Simulation summary

surface-fluorinated wurtzite ZnO(10-10), θ(F) = 11.9 nm⁻², ligand transfer F* + Al(C2H5)3 → C2H5* + AlF(C2H5)2, which hands C2H5 to a top Zn atom (originally bonded to 4 F and 1 O), periodic surface cell, 1.34 nm² in area
functional: r²SCAN+rVV10
remark: the surface is metastable, as it has a lower form
C-Zn distance at the transition state (a bond that the reaction forms): 1.96 Å
Al-F distance at the transition state (a bond that the reaction forms): 1.74 Å
Al-C distance at the transition state (a bond that the reaction breaks): 2.76 Å
F-Zn distance at the transition state (a bond that the reaction breaks, shorter of two): 1.96 Å
F-Zn distance at the transition state (a bond that the reaction breaks, longer of two): 2.84 Å
lower bound on the transition state's imaginary frequency: 50 cm-1

ZnF2(110), ligand transfer F* + Si(CH3)4 → CH3* + SiF(CH3)3, which hands CH3 to a top Zn atom (originally bonded to 5 F), 1.65 nm² cell
functional: r²SCAN+rVV10
C-Zn distance at the transition state (a bond that the reaction forms): 2.01 Å
Si-F distance at the transition state (a bond that the reaction forms): 2.06 Å
Si-C distance at the transition state (a bond that the reaction breaks): 2.51 Å
F-Zn distance at the transition state (a bond that the reaction breaks, shorter of two): 2.13 Å
F-Zn distance at the transition state (a bond that the reaction breaks, longer of two): 2.13 Å
lower bound on the transition state's imaginary frequency: 177 cm-1